Within r2SCAN on r2SCAN+rVV10 geometries, a surface O atom (bonded to 2 Sn, and to Ga of the adsorbate; 0.7 Å below the adsorbate-free surface's top heavy atom; one of 2 alike) beside the adsorbed product of the step O-H* + O-GaMe2* → (O)2GaMe* + CH4 (earlier: GaMe3 binds at O-H and loses Me as CH4) on hydroxylated rutile SnO2(110) with terminal OH groups at 4.7 per nm² and bridging OH groups at 4.7 per nm² (0.78 nm⁻² coverage) (remark: the product may have lower forms) is found to have a ground-state partial charge on O from Bader analysis of -1.27 e, an O Bader charge (core-hole state, incl. hole charge) of -0.79 e and a range of initial-state O 1s core-level shifts among like atoms (max − min) of 0.05 eV. Within r2SCAN on r2SCAN+rVV10 geometries, a surface O atom (bonded to 3 Al; 2.4 Å below the adsorbate-free surface's top heavy atom) beside reacted HCl (split into Cl (with no bond to the surface) and H (on O)) on hydroxylated α-Al2O3(0001), with 5.1 terminal OH and 5.1 bridging OH per nm² (coverage 0.73 per nm²) (remark: other products may be lower) is found to have a ground-state partial charge on O from Bader analysis of -1.65 e and an O Bader charge (core-hole state, incl. hole charge) of -0.93 e. Within r2SCAN on r2SCAN+rVV10 geometries, a surface O atom (bonded to 3 La, and to B of the adsorbate; 0.1 Å above the adsorbate-free surface's top heavy atom) beside reacted B2H6 (rearranged) on unfunctionalized (0001) face of hexagonal La2O3 (0.83 nm⁻² coverage) (remark: other products may be lower) is found to have a ground-state partial charge on O from Bader analysis of -1.52 e. The Zn_Cu–Zn_Cu pair in cuprite Cu2O (defect charge of 0) was studied in DFT (r2SCAN), where its O Bader charge (mean of 4 atoms, 2.6 Å from defect centre) equals -1.13 e, its Cu Bader charge (mean of 4 atoms, 2.6 Å from defect centre) equals 0.53 e, its Cu Bader charge (mean of 3 atoms, 3.4 Å from defect centre) equals 0.55 e, its QTAIM charge of a single Cu atom 3.5 Å away from the defect centre equals 0.55 e and its Cu Bader charge (mean of 2 atoms, 3.9 Å from defect centre) equals 0.55 e. A surface O atom (bonded to 2 Zr, and to Zr of the adsorbate; 0.1 Å above the adsorbate-free surface's top heavy atom) beside intact adsorbed Zr(NMe2)4 on clean m-ZrO2(-111) (0.75 nm⁻² coverage) was studied in r2SCAN on r2SCAN+rVV10 geometries (remark: at best metastable, as a reacted form is lower), where its ground-state partial charge on O from Bader analysis equals -1.31 e and its O Bader charge (core-hole state, incl. hole charge) equals -0.81 e. Ga on In's site next to Ti on In's site in bixbyite In2O3 (Ia-3) (charge +1, on the In site with 6 O at 2.13 to 2.23 Å, atom: O with 1 Ti at 1.86 Å and 2 In at 2.21 to 2.26 Å, 1.9 Å from the defect) was studied in DFT (r2SCAN), where its ground-state q_Bader(O) equals -1.22 e and its change in O Bader charge relative to the perfect crystal equals 0.07 e. An O atom (in CHMnO2; bonded to C; accepting an H bond from O) of the adsorbed product of the step O-Mn(EtCp)* + HCOOH → O-Mn(O2CH)* + EtCpH (earlier: Mn(EtCp)2 binds at O-H and loses EtCp as EtCpH) on α-cristobalite SiO2(101) with 4.9 Q³ silanols/nm² (0.61 nm⁻² coverage) was studied in r2SCAN on r2SCAN+rVV10 geometries (remark: the product may have lower forms), where its ground-state partial charge on O from Bader analysis equals -1.22 e, its O Bader charge (core-hole state, incl. hole charge) equals -0.69 e and its core-hole-induced increase in the adsorbate's Bader electron count (overestimates CT) equals 0.18. The Ge_Y–V_Y pair in C-type Y2O3 (defect charge -2, sites: Y (6 × O at 2.28 Å) and Y (6 × O at 2.25–2.33 Å)) was studied in DFT (r2SCAN), where its QTAIM charge of a single O atom 3.1 Å away from the defect centre equals -1.43 e, its QTAIM charge of a single O atom 3.4 Å away from the defect centre equals -1.43 e, its QTAIM charge of a single O atom 3.5 Å away from the defect centre equals -1.38 e, its QTAIM charge of a single O atom 3.8 Å away from the defect centre equals -1.42 e, its QTAIM charge of a single O atom 4.1 Å away from the defect centre equals -1.43 e and its QTAIM charge of a single O atom 4.2 Å away from the defect centre equals -1.42 e. The Ba_Hf–V_O pair in monoclinic HfO2 (charge 0, on the O site with 3 Hf at 2.04 to 2.14 Å, atom: O with 2 Hf at 1.95 to 2.05 Å and 1 Ba at 2.38 Å, 2.4 Å from the defect) was studied in DFT (r2SCAN), where its ground-state q_Bader(O) equals -1.28 e and its change in O Bader charge relative to the perfect crystal equals 0.01 e. A surface O atom (bonded to Zn, and to In of the adsorbate; 0.7 Å above the adsorbate-free surface's top heavy atom) beside the adsorbed product of the step O-H* + In(NMe2)3 → O-In(NMe2)2* + HNMe2 on hydroxylated wurtzite ZnO(0001), with 5.6 bridging OH per nm² (coverage 0.92 per nm²) was studied in r2SCAN on r2SCAN+rVV10 geometries (remark: the slab has an unscreened polarization field; the product may have lower forms), where its ground-state partial charge on O from Bader analysis equals -1.23 e and its O Bader charge (core-hole state, incl. hole charge) equals -0.75 e. Cu_Al in rhombohedral LaAlO3 (defect charge of +2) was studied in DFT (r2SCAN) (remark: the ground state's spin is unsure), where its O Bader charge (mean of 6 atoms, 1.9 Å from defect centre) equals -1.25 e, its La Bader charge (mean of 8 atoms, 3.3 Å from defect centre) equals 2.17 e, its QTAIM charge of a single Al atom 3.8 Å away from the defect centre equals 2.52 e, its QTAIM charge of a single Al atom 3.9 Å away from the defect centre equals 2.52 e and its O Bader charge (mean of 2 atoms, 4.3 Å from defect centre) equals -1.52 e. The F_O–V_Sc pair in C-type Sc2O3 (charge -2, on the Sc site with 6 O at 2.12 Å, atom: O with 3 Sc at 1.97 to 2.08 Å, 2.4 Å from the defect) was studied in DFT (r2SCAN), where its ground-state q_Bader(O) equals -1.31 e and its change in O Bader charge relative to the perfect crystal equals 0.07 e. Within r2SCAN on r2SCAN+rVV10 geometries, an O atom (in C3H9O3Ti; bonded to C and Ti, and to Ti of the surface) of the adsorbed product of the step O-H* + Ti(OMe)4 → O-Ti(OMe)3* + MeOH on hydroxylated anatase TiO2(001), with 4.7 terminal OH per nm² (coverage 0.78 per nm²) (remark: the real surface's full reconstruction is left out; the product may have lower forms) is found to have a ground-state partial charge on O from Bader analysis of -1.19 e, an O Bader charge (core-hole state, incl. hole charge) of -0.73 e and a core-hole-induced increase in the adsorbate's Bader electron count (overestimates CT) of 0.27. Within r2SCAN on r2SCAN+rVV10 geometries, an O atom (bonded to C, and to Si of the surface) of intact adsorbed Co2(CO)8 on clean Si-Co-Si trilayer-terminated CoSi2(111) (0.91 nm⁻² coverage) (remark: at best metastable, as a reacted form is lower) is found to have a ground-state partial charge on O from Bader analysis of -1.34 e, an O Bader charge (core-hole state, incl. hole charge) of -0.85 e and a core-hole-induced increase in the adsorbate's Bader electron count (overestimates CT) of 0.77. An O atom (bonded to H and C; donating an H bond to O) of intact adsorbed 2,2,6,6-tetramethyl-3,5-heptanedione (enol) on clean Cu(111) (0.67 nm⁻² coverage) was studied in r2SCAN on r2SCAN+rVV10 geometries, where its ground-state partial charge on O from Bader analysis equals -1.24 e, its O Bader charge (core-hole state, incl. hole charge) equals -0.79 e and its core-hole-induced increase in the adsorbate's Bader electron count (overestimates CT) equals 0.60. Within DFT (r2SCAN), the Al_Hf–Sr_Hf pair in ordered Hf0.5Zr0.5O2 (Pc, no. 7) (defect with net charge -3 in the polar orthorhombic polymorph, (001) planes occupied alternately by hafnium and zirconium) is found to have a QTAIM charge of a single O atom 1.2 Å away from the defect centre of -1.44 e, a QTAIM charge of a single O atom 1.8 Å away from the defect centre of -1.45 e, a QTAIM charge of a single O atom 2.3 Å away from the defect centre of -1.45 e, a QTAIM charge of a single O atom 2.7 Å away from the defect centre of -1.33 e, a QTAIM charge of a single O atom 2.8 Å away from the defect centre of -1.31 e and a partial charge q from Bader analysis of one O atom 2.9 Å away from the defect center, the lower in signed value of 2 types there of -1.39 e. Within r2SCAN on r2SCAN+rVV10 geometries, a surface O atom (bonded to Ru, and to Si of the adsorbate; 0.7 Å above the adsorbate-free surface's top heavy atom) beside intact adsorbed SiH2(NMe2)2 on Ru(0001)-(2×2) with 0.25 ML of O in hcp sites (0.99 nm⁻² coverage) (remark: at best metastable, as a reacted form is lower; a bond of the surface opens) is found to have a ground-state partial charge on O from Bader analysis of -1.29 e and an O Bader charge (core-hole state, incl. hole charge) of -0.84 e. Within r2SCAN on r2SCAN+rVV10 geometries, an O atom (in C5O5W; bonded to C; O-C 1.16 Å; one of 4 alike) of reacted W(CO)6 (split into C5O5W (on Pd) and CO (on Pd)) on bare Pd(111) (coverage 0.95 per nm²) (remark: other products may be lower) is found to have a ground-state partial charge on O from Bader analysis of -1.12 e, an O Bader charge (core-hole state, incl. hole charge) of -0.73 e, a core-hole-induced increase in the adsorbate's Bader electron count (overestimates CT) of 0.84 and a range of initial-state O 1s core-level shifts among like atoms (max − min) of 0.54 eV. Within DFT (r2SCAN), Li_Mg in MgO (defect charge of -1) is found to have an O Bader charge (mean of 6 atoms, 2.2 Å from defect centre) of -1.66 e, a Mg Bader charge (mean of 9 atoms, 2.9 Å from defect centre) of 1.67 e and a Mg Bader charge (mean of 2 atoms, 4.2 Å from defect centre) of 1.66 e. An O atom (bonded to N and Si of the surface) of adsorbed atomic O on (10-10)-oriented β-Si3N4 with surface concentrations of 4.5 × 10¹⁴ NH2/cm² and 4.5 × 10¹⁴ NH/cm² (0.76 nm⁻² coverage) was studied in r2SCAN on r2SCAN+rVV10 geometries (remark: at best metastable, as a reacted form is lower; a bond of the surface opens; less sure, as electrons probably drifted into a level that the hole pulls down), where its O Bader charge (core-hole state, incl. hole charge) equals -0.60 e and its core-hole-induced increase in the adsorbate's Bader electron count (overestimates CT) equals 0.59. Within DFT (r2SCAN), oxygen trapped by the titanium vacancy in Ti3SiC2 (P63/mmc, no. 194) (most stable of the nonequivalent Ti vacancy sites, O neighboring 3 Ti, one Si displaced from its regular site to a lattice site of Ti) is found to have a partial charge on oxygen from Bader analysis of -1.22 e and a volume of the O atom's Bader basin of 12.4 Å3. Within r2SCAN on r2SCAN+rVV10 geometries, an O atom (bonded to 2 Si and Ge of the surface) of reacted O2 (split into O (on Si) and O (on Ge and Si)) on bare Si0.5Ge0.5(100), with buckled dimers (p(2×2)) (coverage 0.82 per nm²) (remark: one random arrangement of the alloy; other products may be lower) is found to have a ground-state partial charge on O from Bader analysis of -1.58 e, an O Bader charge (core-hole state, incl. hole charge) of -0.99 e and a core-hole-induced increase in the adsorbate's Bader electron count (overestimates CT) of 0.39. Within r2SCAN on r2SCAN+rVV10 geometries, a surface O atom (bonded to 2 Ga, and to Ga of the adsorbate; 1.8 Å below the adsorbate-free surface's top heavy atom) beside the adsorbed product of the step O-GaMe2* + N2O → O-GaMe(OMe)* + N2 (earlier: GaMe3 binds at O-H and loses Me as CH4) on hydroxylated β-Ga2O3(010), with 5.8 terminal OH and 5.8 bridging OH per nm² (coverage 0.73 per nm²) (remark: the product may have lower forms) is found to have a ground-state partial charge on O from Bader analysis of -1.29 e and an O Bader charge (core-hole state, incl. hole charge) of -0.78 e. The V_O–H_i pair in zircon-type ZrSiO4 (defect charge of +1) was studied in DFT (r2SCAN) (remark: the H fills the vacancy), where its O Bader charge (mean of 4 atoms, 2.8 Å from defect centre) equals -1.48 e, its O Bader charge (mean of 2 atoms, 3.1 Å from defect centre) equals -1.48 e, its QTAIM charge of a single Si atom 3.2 Å away from the defect centre equals 3.18 e, its QTAIM charge of a single O atom 3.3 Å away from the defect centre equals -1.48 e, its QTAIM charge of a single Si atom 4.0 Å away from the defect centre equals 3.18 e and its QTAIM charge of a single O atom 4.2 Å away from the defect centre equals -1.46 e.